First-principles data

Q: What does r²SCAN + SOC give for B2 cobalt aluminide (space group No. 221)?
A: The magnetic anisotropy energy density is 0.11 MJ/m³ and the MAE is 0.015 meV per magnetic atom.

Q: What does r²SCAN + SOC give for Mn3FePd12 (space group No. 123)?
A: The magnetic anisotropy energy density is -0.018 MJ/m³ and the MAE is -0.0067 meV per magnetic atom.

Task: estimate the r²SCAN + SOC result for FeNi6Rh2 (space group No. 12).
Answer: magnetic anisotropy energy density 0.27 MJ/m³, MAE 0.025 meV per magnetic atom, magnetocrystalline anisotropy field μ₀H_A 0.63 T, magnetic hardness parameter 0.55 and theoretical (BH)_max 223 kJ/m³

Q: What does r²SCAN + SOC give for Ti3VRu2 (space group No. 123)?
A: The magnetic anisotropy energy density is 0.12 MJ/m³ and the MAE is 0.067 meV per magnetic atom.

Q: What does r²SCAN + SOC give for Mn2CoIr9 (space group No. 123)?
A: The magnetic anisotropy energy density is -6.21 MJ/m³ and the MAE is -2.1 meV per magnetic atom.

Q: What does r²SCAN + SOC give for GdZnSbO (space group No. 129)?
A: The magnetic anisotropy energy density is -0.13 MJ/m³ and the MAE is -0.064 meV per magnetic atom.

Q: What does r²SCAN + SOC give for Ti2CoNi (space group No. 123)?
A: The magnetic anisotropy energy density is -0.085 MJ/m³ and the MAE is -0.028 meV per magnetic atom.

Task: estimate the r²SCAN + SOC result for K2Co3S4 (space group No. 69).
Answer: magnetic anisotropy energy density 0.063 MJ/m³ and MAE 0.024 meV per magnetic atom

Q: What does r²SCAN + SOC give for KFe(SO4)2 (potassium iron(III) sulfate) (space group No. 12)?
A: The magnetic anisotropy energy density is 0.046 MJ/m³ and the MAE is 0.048 meV per magnetic atom.

Q: What does r²SCAN + SOC give for Sr3Ti2VO8 (space group No. 164)?
A: The magnetic anisotropy energy density is 0.0073 MJ/m³ and the MAE is 0.0090 meV per magnetic atom.

Task: estimate the r²SCAN + SOC result for Cs2RbCrH6 (space group Fm-3m).
Answer: magnetic anisotropy energy density -0.014 MJ/m³ and MAE -0.017 meV per magnetic atom

Task: estimate the r²SCAN + SOC result for Cu3NiSe4 (space group No. 215).
Answer: magnetic anisotropy energy density -0.15 MJ/m³ and MAE -0.15 meV per magnetic atom